DFT results

Formula, Space group, Theory, Energy of formation [eV per atom], experiment
AuAg intermetallic, "P2₁/m, no. 11", PBEsol, -0.05, "Ag0.5Au0.5 (alloy, Fm-3m): formation enthalpy = -0.95 kcal/mol (solid solution)"
TaReTe4, Pmma, r2SCAN+rVV10, -0.25, -